Simulation summary

According to r2SCAN+rVV10 on rev-vdW-DF2 geometries, an ordered monolayer of the phosphonic acid C12H27O3P (R-PO(OH)2 → RPO3* + H2, R = dodecyl) on bare Al(111) substrate (packing density 3.63 molecules/nm², 1 per supercell) (remark: not checked against measurements) has a work function of the uncoated surface of 4.17 eV.